First-principles data

- Si3H8 adsorbed on Si-terminated tetragonal MoSi2(112) precovered with 3.6 (Cp) per nm², 1.65 nm² cell: rev-vdW-DF2 (remark: the search may have missed a lower arrangement of the layer) longest Si-H bond length within the adsorbate 1.50 Å, longest Si-Si bond length within the adsorbate 2.35 Å